We ran PBEsol on a Mn_Fe center in bcc iron (x_Mn = 6.25%) and found that its electronic DOS in a window of about ±0.4 eV centered on the Fermi energy is 0.980 states/eV per atom, its spin polarization near EF is 35.82 %, its cell spin magnetic moment is 32.47 μ_B and its maximum local spin moment is 2.319 μ_B.